DFT results

Crystal; System; Method; EA [eV]; experiment
c-BN (110) surface; 11.5 Å slab; PBE; 4.16; BN (cubic, F-43m): electron affinity -0.3 eV